Calculated properties

crystal, system, theory, remark, result
an isolated pair of neutral C and Mg atoms, "lowest electronic state found, relative to the separate atoms", scalar-relativistic CCSD(T), not checked against measurements, interaction energy (1.3 Å apart) 7.931 eV; interaction energy (1.4 Å apart) 4.653 eV; interaction energy (1.5 Å apart) 2.293 eV; interaction energy (1.6 Å apart) 0.727 eV; interaction energy (1.8 Å apart) -0.877 eV; interaction energy (2 Å apart) -1.353 eV
F-43m SiGe containing 8.7×10²⁰ cm⁻³ of Sb_Ge defects (3.7% of Ge sites), "ordered alloy, periodic array of neutral dopants, at the undoped r2SCAN lattice, no spin-orbit coupling", HSE06 on r²SCAN geometries, this method missed its lab check, Fermi level above the valence band edge 1.331 eV; optical effective mass of the electrons 0.364 m_e; unscreened plasma energy 1.81 eV
clean CoSi2(111) surface with Si–Co–Si trilayer termination, "C atom (in C3H10AlN; bonded to 3 H and N; one of 3 alike) of reacted AlH3(NMe3) (split into C3H11AlN (on Co and Si) and H (on Co)), coverage 0.91 per nm²", r²SCAN ΔSCF on r²SCAN+rVV10 geometries, "its lab check passed, but had no case like this; other products may be lower; the hole is probably overscreened in this small cell", "core-level C 1s binding energy (from the Fermi level, calibrated to one measured line) 286.78 eV"
Ga2O3 in the amorphous phase, "Ga atom (neighbours O at 1.83, 1.84 and 1.87 Å; H at 1.57 Å; nearest metal Ga at 2.87 Å; 1.57 Å from the defect) at interstitial H (charge -1; as H on metal; nearest metals Ga at 1.6 Å, Ga at 1.9 Å, Ga at 2.8 Å, Ga at 2.9 Å and Ga at 2.9 Å)", r²SCAN ΔSCF, "not checked against measurements; a learned potential made the glass; usually not the lowest form at this charge; without the cell's charged background, about 0.2 eV higher per unit of positive charge", core-level Ga 2p binding-energy shift (relative to its element's mean in the defect-free film) -0.11 eV
GaN, "Ti at an interstitial site, in its lowest form at each charge", r²SCAN, not checked against measurements, "relaxation volume (charge +3, Fermi level at the valence band top) 17.3 Å³; relaxation volume (charge +3, Fermi level at the conduction band bottom) 34.4 Å³; slope of the formation energy with tensile biaxial strain in the (001) plane (charge +3, Fermi level at the valence band top) -426 meV/%; slope of the formation energy with tensile strain under uniaxial stress along [100] (charge +3, Fermi level at the valence band top) -144 meV/%"
single Cu adatom on the Ta(110) surface whose outermost layer is one-quarter Zn, -, r²SCAN+rVV10, not checked against measurements; the added element's arrangement is assumed, hopping diffusion barrier in the easiest direction 0.511 eV; barrier for exchange with a surface atom 0.870 eV
"SiHMe(OEt)2 adsorbed on hydroxylated α-Al2O3(0001), with 15.3 bridging OH per nm²", "coverage 0.73 per nm², intact", rev-vdW-DF2//r²SCAN+rVV10, not checked against measurements, adsorption energy (negative if bound) -0.95 eV
HF-mediated Si–O bond scission in aqueous Si(OH)3-OAl(OH)2(H2O) (a molecular model of aluminum silicate), "3 further explicit waters, etchant at 1 mol/L, associative path", PBE0-D3(BJ)/SMD//B3LYP-D4, "this method missed its lab check; the change with temperature is unreliable; the metal has fewer neighbors than in many solids, so may react far more easily than its film; the metal may hold too few waters; forms with a further bridge, which can be much lower, were left out", "log10 of the Eyring rate per bond in s⁻¹ (80 °C, 1 mol/L of etchant) 3.0"